compound & symmetry & case & method & remark & result & expt. \\
\hline
orthorhombic ordered In$_{0.5}$Ga$_{0.5}$P & Pmn2$_{1}$ & - & revTPSS & - & calculated energy band gap 0.93 eV & In0.5Ga0.5P (phase not stated): band gap 1.83 eV (p-type) \\
orthorhombic MgCdZn$_{2}$Ge$_{2}$O$_{8}$ & Imm2 & - & r²SCAN & doubtful: it includes the strain energy of another functional's geometry & ΔH$_{f}$ -1.87 eV atom⁻¹ & - \\
alpha-SrSi$_{2}$(001) surface & - & 6.5 Å film & LDA & - & workfunction 3.21 eV & - \\
trigonal ordered In$_{0.5}$Ga$_{0.5}$S & P$\bar{3}$m1 & atomically thin sheet, 3 layers & PBE+D3(BJ) & doubtful & electron affinity χ 4.44 eV & - \\